Simulation summary

compound, symmetry, theory, result
Sr₄Th₃PuN₈, "R3̄m, rhombohedral", r2SCAN, site moments (Pu) 3.74 μB
Na₃Cu₂SbO₆, "C2/m, monoclinic", r2SCAN, energy above hull 13 meV/atom; cohesive energy 4.01 eV/atom; density 5.09 g/cm³; formation energy with spin-orbit coupling -1.460 eV/atom